## Co3Si (space group P63/mmc, No. 194), Co-site In (InCo), 1 in 18
vdW-DF-cx results
density of states within about 0.4 eV of the Fermi energy: 1.347 states/eV per atom